First-principles data

Compound & Symmetry & System & Method & Remark & Formation energy from the elements [eV per atom] \\
\hline
AlB$_{2}$N$_{3}$ & Cm, no. 8 & - & PET-OMat-S (machine-learned potential) & doubtful: it includes the strain energy of another functional's geometry & -0.91 \\
Ga$_{7}$AlSb$_{8}$ & Pmm2, no. 25 & - & DFT (r2SCAN) & doubtful: it includes the strain energy of another functional's geometry & -0.25 \\
NbMn$_{2}$Al & Fm$\bar{3}$m, no. 225 & ferromagnetic configuration & DFT (PBE) & - & -0.28 \\
ScInN$_{2}$ & R$\bar{3}$m, no. 166 & - & DFT (r2SCAN) & doubtful: it includes the strain energy of another functional's geometry & -1.05 \\
MgZnO$_{2}$ & P$\bar{4}$m2, no. 115 & - & PBE+D3(BJ) & doubtful: it includes the strain energy of another functional's geometry & -2.06 \\
In$_{2}$Al$_{3}$Sb$_{5}$ & R3m, no. 160 & - & revTPSS & doubtful: it includes the strain energy of another functional's geometry & -0.05 \\
Na2PdGeO4 & P-3m1 & - & DFT (PBEsol) & - & -0.90 \\
ZrSnSe$_{4}$ & - & sheet & revPBE & - & -0.83 \\
NbHfS$_{4}$ & P$\bar{3}$m1, no. 164 & - & DFT (LDA) & - & -1.61 \\
hexagonal YPdAl & - & - & r2SCAN+rVV10 & doubtful: it includes the strain energy of another functional's geometry & -0.91 \\
CsSn & Cmcm & - & SevenNet-0 (machine-learned potential) & - & -0.35 \\
SnSi$_{2}$ & P$\bar{3}$m1, no. 164 & - & DFT (PBEsol) & - & 0.18 \\